| compound | symmetry | system | theory | result |
|---|---|---|---|---|
| MgZn6O7 | R3 | neutral missing Zn atom (v_Zn) (site 1 of 2), 28-atom simulation cell | DFT-HSE06 | total spin magnetic moment of the cell 2 μ_B |
| RhTeS2 | R-3m | - | BEEF-vdW | N(E) within ~0.2 eV of E_F 0.316 states/eV per atom; mean magnitude of the group velocity on the Fermi surface 5.876 10⁵ m/s |